Simulation summary

r2SCAN+rVV10 run on bare c-TaN(100) (distorted), tetrakis(ethylmethylamido)hafnium adsorbed, supercell area of 1.54 nm² (remark: a structure isn't fully relaxed; the ideal slab's distortion is peculiar to this cell) finished: closest approach of the molecule's Hf to any surface N atom = 2.05 Å, closest approach of the molecule's N to any surface Ta atom = 2.30 Å, adsorption-induced elongation of the molecule's longest-stretched Hf-N bond = 14 %, net Bader charge of the adsorbed molecule = -0.22 e